DFT results

At the rev-vdW-DF2 on r2SCAN+rVV10 geometries level, one calcium atom on an unsupported 1T-SnS₂ monolayer with two sulfur vacancies, one on each side, at the closest possible distance (remark: not checked against measurements; may not be converged) shows an energy barrier for passing through the monolayer from the landing site of 2.17 eV.
At the RPBE-D3(0) on r2SCAN+rVV10 geometries level, one F atom on free-standing graphene with a divacancy whose 4 rim atoms each carry one H (remark: r2SCAN+rVV10 missed the one such barrier measured; the highest hop lies on one face, not in the crossing; partly strain, at r2SCAN+rVV10's lattice constant) shows an energy barrier for passing through the sheet from the landing site of 1.67 eV, a transition-state energy ETS for penetration (isolated-atom reference) of -0.82 eV, an energy relative to ½ F₂ at the transition state for passing through of 0.16 eV and a relative energy of the penetration transition state, pristine-sheet adatom reference of 0.71 eV.